Simulation summary

When the reaction N-Zr(NH2)2(NMe2)* + NH3 → N-Zr(NH2)3* + HNMe2 (co-reactant's ligand exchange; following N-H* + Zr(NMe2)4 → N-Zr(NMe2)3* + HNMe2 and then N-Zr(NMe2)3* + NH3 → N-Zr(NH2)(NMe2)2* + HNMe2 and then N-Zr(NH2)(NMe2)2* + NH3 → N-Zr(NH2)2(NMe2)* + HNMe2; the grafted Zr is bonded to one N, one NH and one NH2 of the surface) on β-Si3N4(0001) with 6.0 NH2 and 6.0 NH per nm² (1.50 nm² cell) is calculated with transition-state theory on rev-vdW-DF2//r²SCAN+rVV10 (remark: r2SCAN+rVV10 missed its lab check on barriers; the products lie above the transition state), the log10 of the rate constant of crossing the barrier in s⁻¹ (from the adsorbed state, 300 °C) is 6.4 and the log10 of the rate constant of crossing the barrier in s⁻¹ (from the adsorbed state, 400 °C) is 7.3.
When the reaction Ge-H* + Si2Cl6 → Ge-Cl* + SiH(SiCl3)Cl2 (ligand's swap with surface hydrogen; SiCl3 = trichlorosilyl) on H-passivated Ge(100)-(2×1), each dimer atom bonded to one H (1.28 nm² surface cell) is calculated with transition-state theory on rev-vdW-DF2//r²SCAN+rVV10 (remark: not checked against measurements), the log10 of the rate constant of crossing the barrier in s⁻¹ (from the adsorbed state, 300 °C) is 2.6 and the log10 of the rate constant of crossing the barrier in s⁻¹ (from the adsorbed state, 400 °C) is 4.1.
When the etch step (*O)3Si(NH2) + HCl(g) → (*O)3SiCl + NH3(g) (HCl replacing NH2) on α-cristobalite SiO2(101) surface with 4.9 NH2 groups per nm² (1.63 nm² surface cell) is calculated with transition-state theory on HSE06-D3(BJ)//r²SCAN+rVV10 (remark: r2SCAN+rVV10 missed its lab check on barriers; a higher saddle may lie on the way; a lower path may exist; a proton is already shared or passed in the adsorbed state; the saddle covers only a later part of the step; the surface is metastable, as it has a lower form), the log10 of the rate constant of crossing the barrier in s⁻¹ (from the adsorbed state, 25 °C) is -8.7, the log10 of the rate constant of crossing the barrier in s⁻¹ (from the adsorbed state, 250 °C) is 0.8 and the log10 of the rate constant of crossing the barrier in s⁻¹ (from the adsorbed state, 600 °C) is 5.9.
When the reaction Co(C5H5)(CO)* → Co(C5H5)* + CO* (further dissociation; following CoCp(CO)2 → Co(C5H5)(CO)* + CO*; the grafted Co is bonded to four Co of the surface) on bare Co(0001) facet (0.84 nm² surface cell) is calculated with transition-state theory on RPBE//r²SCAN+rVV10 (remark: not checked against measurements), the log10 of the rate constant of crossing the barrier in s⁻¹ (100 °C) is 10.7, the log10 of the rate constant of crossing the barrier in s⁻¹ (200 °C) is 11.4, the log10 of the rate constant of crossing the barrier in s⁻¹ (300 °C) is 11.8 and the log10 of the rate constant of crossing the barrier in s⁻¹ (400 °C) is 12.1.
When the reaction Ga(CH3)2* → GaCH3* + CH3* (decomposition of an adsorbed fragment; the group's CH3 moves to a surface Al atom that is three or more bonds from its site, and its Ga atom bonds to a surface As atom that is two bonds from its site) at two bonded surface atoms (Al-CH3 and As-Ga(CH3)2) on otherwise uncovered (110) surface of AlAs (1.36 nm² surface cell) is calculated with transition-state theory on rev-vdW-DF2//r²SCAN+rVV10 (remark: r2SCAN+rVV10 missed its lab check on barriers), the log10 of the rate constant of crossing the barrier in s⁻¹ (400 °C) is 7.6, the log10 of the rate constant of crossing the barrier in s⁻¹ (550 °C) is 8.5 and the log10 of the rate constant of crossing the barrier in s⁻¹ (700 °C) is 9.1.
When the etch step *AlF + *O + HF(g) + H2O(g) → *AlF-F + *O-H + H2O(g) (HF splitting its H-F bond over AlF and O, with H2O as the proton's relay) on amorphous Al2O3 with a surface F coverage of 7.2 nm⁻² (at a site with one Al whose initial F bond is 1.78 Å and whose O bonds are 1.80, 1.88, 1.88 and 1.88 Å, lateral cell area 1.11 nm²) is calculated with transition-state theory on HSE06-D3(BJ)//r²SCAN+rVV10 (remark: not checked against measurements; a barrierless path may exist; a higher saddle may lie on the way; a lower path may exist; a surface atom is also pulled from its site; one patch of a glass that a learned potential made; one site of one small amorphous model; the products lie above the transition state; the saddle covers only a later part of the step; the surface is metastable, as it has a lower form), the log10 of the rate constant of crossing the barrier in s⁻¹ (from the start of the path, 25 °C) is 7.3, the log10 of the rate constant of crossing the barrier in s⁻¹ (from the start of the path, 250 °C) is 10.0 and the log10 of the rate constant of crossing the barrier in s⁻¹ (from the start of the path, 600 °C) is 11.5.
When the reaction GeH3C4H9(g) → GeH2C4H9* + H* (dissociative adsorption) at neighbouring atoms of two dimers in one row (bare Si and bare Si) on bare (001) face of silicon in its (2×1) phase (2.36 nm² supercell) is calculated with transition-state theory on r²SCAN+rVV10 (remark: this method missed its lab check on barriers; a state with two lone dangling bonds may have a lower, spin-polarized form), the log10 of the rate constant of crossing the barrier in s⁻¹ (from the adsorbed state, 400 °C) is 9.9, the log10 of the rate constant of crossing the barrier in s⁻¹ (from the adsorbed state, 600 °C) is 10.5, the log10 of the rate constant of crossing the barrier in s⁻¹ (from the adsorbed state, 800 °C) is 10.8 and the log10 of the rate constant of crossing the barrier in s⁻¹ (from the adsorbed state, 1000 °C) is 11.1.
When the reaction GeH3* → GeH2* + H* (decomposition of an adsorbed fragment; the group's H moves to a surface Si atom that is three or more bonds from its site) at the two atoms of one dimer (Si-GeH3 and Ge-H) on Si(001)-(2×1) with no spectator adsorbates around the reaction site (2.36 nm² surface cell) is calculated with transition-state theory on RPBE//r²SCAN+rVV10 (remark: r2SCAN+rVV10 missed its lab check on barriers; a bare dimer is flat rather than buckled in some state; a lower path may exist; a spin crossing wasn't calculated; a structure isn't fully relaxed; may be too high, as neighbouring dimers tilt alike at a saddle), the log10 of the rate constant of crossing the barrier in s⁻¹ (400 °C) is 6.3, the log10 of the rate constant of crossing the barrier in s⁻¹ (600 °C) is 7.8, the log10 of the rate constant of crossing the barrier in s⁻¹ (800 °C) is 8.7 and the log10 of the rate constant of crossing the barrier in s⁻¹ (1000 °C) is 9.3.
We ran transition-state theory on RPBE//r²SCAN+rVV10 on the ligand transfer F* + Hacac → acac* + HF, which hands acac to a top Zn atom (originally bonded to 5 F) on (110)-oriented ZnF2 surface (1.65 nm² surface cell) (remark: r2SCAN+rVV10 missed its lab check on barriers; a lower path may exist; the products lie above the transition state) and found that its log10 of the rate constant of crossing the barrier in s⁻¹ (from the adsorbed state, 150 °C) is 1.8 and its log10 of the rate constant of crossing the barrier in s⁻¹ (from the adsorbed state, 250 °C) is 4.0.
When the reaction O-H* + (O)2Zr(C5H5)(NMe2)* → (O)3Zr(C5H5)* + HNMe2 (later ligand exchange; following O-H* + ZrCp(NMe2)3 → O-Zr(C5H5)(NMe2)2* + HNMe2 and then O-H* + O-Zr(C5H5)(NMe2)2* → (O)2Zr(C5H5)(NMe2)* + HNMe2; the grafted Zr is bonded to three O of the surface) on hydroxylated HfO2(001) of the monoclinic phase, with 7.6 bridging OH groups per nm² (1.06 nm² supercell) is calculated with transition-state theory on rev-vdW-DF2//r²SCAN+rVV10 (remark: r2SCAN+rVV10 missed its lab check on barriers; a higher saddle may lie on the way; the products lie above the transition state), the log10 of the rate constant of crossing the barrier in s⁻¹ (100 °C) is 4.8, the log10 of the rate constant of crossing the barrier in s⁻¹ (200 °C) is 6.6, the log10 of the rate constant of crossing the barrier in s⁻¹ (300 °C) is 7.9 and the log10 of the rate constant of crossing the barrier in s⁻¹ (400 °C) is 8.7.
We ran transition-state theory on rev-vdW-DF2//r²SCAN+rVV10 on the reaction WCl5 → WCl4* + Cl* (dissociative adsorption) on bare Au(111) facet (1.16 nm² surface cell) (remark: r2SCAN+rVV10 missed its lab check on barriers) and found that its log10 of the rate constant of crossing the barrier in s⁻¹ (from the adsorbed state, 300 °C) is 7.1 and its log10 of the rate constant of crossing the barrier in s⁻¹ (from the adsorbed state, 400 °C) is 7.8.
When the reaction B(C2H5)3(g) + H* → B(C2H5)2* + C2H6(g) (exchange with a surface group; the molecule's C atom bonds to the surface group's H atom, and the rest of the molecule stays on the surface) at a surface N adatom on H-covered InN(0001)-2×2 with N adatoms (1.30 nm² cell) is calculated with transition-state theory on rev-vdW-DF2//r²SCAN+rVV10 (remark: not checked against measurements), the log10 of the rate constant of crossing the barrier in s⁻¹ (from the adsorbed state, 400 °C) is 0.6, the log10 of the rate constant of crossing the barrier in s⁻¹ (from the adsorbed state, 550 °C) is 2.9 and the log10 of the rate constant of crossing the barrier in s⁻¹ (from the adsorbed state, 700 °C) is 4.5.